A Zn atom (bonded to 4 O; 3.40 Å from the defect) at an O vacancy holding two H (charge +2; as one H on metal and a hydroxyl; the missing O was bonded to 3 In and 1 Zn; nearest metals In at 1.8 Å, Zn at 2.0 Å, In at 2.4 Å, In at 2.6 Å and Ga at 3.5 Å) in amorphous InGaZnO4 was studied in r²SCAN (remark: not checked against measurements; a learned potential made the glass; includes a lasting rearrangement of the glass; without the cell's charged background, about 0.2 eV higher per unit of positive charge; with the core hole its sign may differ), where its initial-state chemical shift of the Zn 1s binding energy from its mean in the defect-free film equals 0.11 eV and its initial-state zinc 1s core-electron binding energy minus that of the same atom without the defect equals -0.09 eV.